DFT results

Task: estimate the DFT-r2SCAN result for Cu substituting for Zn in CaZn2Sb2 in P-3m1 (1 in 12).
Answer: lattice constant a 4.422 Å, lattice constant c 7.456 Å, mean distance from the doped site to its 4 nearest neighbours 2.669 Å and change in volume per atom -0.956 %

Q: What does PW91 give for Ti₂CN (110) in #123 (film thickness 4.3 Å)?
A: The density of states within about 0.2 eV of the Fermi level is 0.388 states/eV per atom.

Task: estimate the MACE-MPA-0 (machine-learned potential) result for InScCdSe₄ in #16.
Answer: transverse speed of sound in a polycrystal 1.553 km/s and elastic Debye temperature 164.8 K

Q: What does DFT (LDA) give for AlInNSb (112̄0) in #160 (film thickness 5.8 Å) (remark: doubtful)?
A: The work function is 4.94 eV.